Calculated properties

single-layer BiOI on a Ti2CCl2 electrode
functional: r²SCAN+rVV10
ideal work of separation (unrelaxed): 0.228 J/m²
height of the monolayer above the substrate surface: 3.468 angstrom
work function Φ of the contact: 4.630 eV
VL shift on addition of the two-dimensional layer: 0.090 eV

ZrC (100) [Fm-3m]/Mo2N (001) [I41/amd] junction
functional: r²SCAN+rVV10
ideal work of separation (W_sep): 2.48 J/m²
shortest nearest-neighbor distance across the interface: 2.07 angstrom
contact potential difference: 0.40 eV